Computed values

formula & symmetry & system & theory & remark & result \\
\hline
(301)-oriented MgPtSi surface & #62 & - & r²SCAN & - & work function 3.86 eV \\
Na2GeO3 & #144 & He interstitial defect & r²SCAN & - & change of the cell's net moment with one He atom added 0.00 μB \\
Sn5Te6 & #2 & - & r²SCAN & - & bulk modulus 34 GPa \\
Si2OSeS2 & #118 & - & the study of doping limits (r2SCAN, against HSE06's band edges) & - & p-type doping limit above the valence-band top -0.54 eV \\
Hg3Si4O8 & R-3m & - & HSE06 & - & theoretical least direct gap 1.96 eV; theoretical band gap with spin-orbit coupling 0.86 eV; density 4.09 g/cm³; energy above competing phases 43 meV/atom \\
BaMnO2 & P3121 & (01-12) surface & PET-MAD, on structures that it relaxed and DFT didn't & on (01−12), with the saddle 0.59 eV below the gas & barrier to splitting gaseous H2 by a learned potential, which relaxed the structures 0.00 eV \\
(012)-oriented Tb5Ag2Sb surface & #33 & - & r2SCAN+rVV10 & - & surface energy 1.28 J/m2 \\
YHfTaO6 & P212121 & - & HSE06 & - & volume 12.4 Å³/atom \\